Simulation summary

CrVO2Br2 (Pmm2) by r2SCAN+U+rVV10 => hole effective mass parallel to the layers 2.3 m₀, effective hole mass for density of states calculations 2.0 m₀, N_V (300 K) 7.1e+19 cm⁻³, ΔE to next VB (same spin) 0.23 eV, energy separation between the spin-up and spin-down valence-band maxima 1.13 eV
PaSe2BrCl (P-1) by r2SCAN+rVV10 => hole effective mass parallel to the layers 3.0 m₀, effective hole mass for density of states calculations 4.9 m₀, N_V (300 K) 2.7e+20 cm⁻³, ΔE to next VB (same spin) 0.35 eV, energy separation between the spin-up and spin-down valence-band maxima 1.53 eV
KCrH2F6 (C2/c) by r2SCAN+U => hole effective mass parallel to the layers 13 m₀, effective hole mass for density of states calculations 13 m₀, N_V (300 K) 1.1e+21 cm⁻³, ΔE to next VB (same spin) 0.00 eV, energy separation between the spin-up and spin-down valence-band maxima 2.12 eV
In2CrF5 (P-1) by r2SCAN+U => hole effective mass parallel to the layers 0.54 m₀, effective hole mass for density of states calculations 0.51 m₀, N_V (300 K) 9.1e+18 cm⁻³, ΔE to next VB (same spin) 1.68 eV, energy separation between the spin-up and spin-down valence-band maxima 0.19 eV
CaUBr6 (C2/c) by r2SCAN+rVV10 => hole effective mass parallel to the layers 15 m₀, effective hole mass for density of states calculations 10 m₀, N_V (300 K) 8.3e+20 cm⁻³, ΔE to next VB (same spin) 0.00 eV, energy separation between the spin-up and spin-down valence-band maxima 1.47 eV
Hg3VO2F6 (C2/m) by r2SCAN+U+rVV10 => hole effective mass parallel to the layers 9.0 m₀, effective hole mass for density of states calculations 8.2 m₀, N_V (300 K) 5.9e+20 cm⁻³, ΔE to next VB (same spin) 0.98 eV, energy separation between the spin-up and spin-down valence-band maxima 1.06 eV
Cs2NpBr8 (C2/m) by r2SCAN+rVV10 => hole effective mass parallel to the layers 4.7 m₀, effective hole mass for density of states calculations 5.3 m₀, N_V (300 K) 3.1e+20 cm⁻³, ΔE to next VB (same spin) 0.01 eV, energy separation between the spin-up and spin-down valence-band maxima 0.13 eV
Ag(AsF6)2 (P-1) by r2SCAN+rVV10 => hole effective mass parallel to the layers 26 m₀, effective hole mass for density of states calculations 12 m₀, N_V (300 K) 1.1e+21 cm⁻³, ΔE to next VB (same spin) 0.67 eV, energy separation between the spin-up and spin-down valence-band maxima 0.18 eV
HgPuBr6 (C2/m) by r2SCAN+rVV10 => hole effective mass parallel to the layers 2.1 m₀, effective hole mass for density of states calculations 2.1 m₀, N_V (300 K) 7.4e+19 cm⁻³, ΔE to next VB (same spin) 0.11 eV, energy separation between the spin-up and spin-down valence-band maxima 0.03 eV
FeH10C8O12 (P-1) by r2SCAN+U+rVV10 => hole effective mass parallel to the layers 16 m₀, effective hole mass for density of states calculations 13 m₀, N_V (300 K) 1.1e+21 cm⁻³, ΔE to next VB (same spin) 0.79 eV, energy separation between the spin-up and spin-down valence-band maxima 0.78 eV
EuSnI4 (C2/m) by r2SCAN+rVV10 => hole effective mass parallel to the layers 17 m₀, effective hole mass for density of states calculations 13 m₀, N_V (300 K) 1.2e+21 cm⁻³, ΔE to next VB (same spin) 0.00 eV, energy separation between the spin-up and spin-down valence-band maxima 1.82 eV
PbVI4 (C2/m) by r2SCAN+U+rVV10 => hole effective mass parallel to the layers 1.7 m₀, effective hole mass for density of states calculations 1.0 m₀, N_V (300 K) 2.6e+19 cm⁻³, ΔE to next VB (same spin) 0.35 eV, energy separation between the spin-up and spin-down valence-band maxima 0.40 eV